DFT results

When a surface Ir atom (bonded to O and 9 Ir, and to O of the adsorbate; 1.1 Å below the adsorbate-free surface's top heavy atom; one of 2 alike) beside intact adsorbed HCHO on Ir(111), with a quarter layer of O in fcc hollows (2×2) (coverage 0.98 per nm²) is calculated with r2SCAN on r2SCAN+rVV10 geometries (remark: at best metastable, as a reacted form is lower), the Bader charge of Ir (ground state) is 0.42 e and the Bader charge of Ir (with the core hole, counting its charge) is 0.24 e.